Computed values

| Compound | Space group | System | Functional | LDA equilibrium volume [Å^3/atom] | LDA-calculated formation enthalpy ΔHf at 0 K [eV atom⁻¹] |
|---|---|---|---|---|---|
| LiNb2O5 | Cmcm, #63 | compare: mixture | LDA | 12.07 | -2.842 |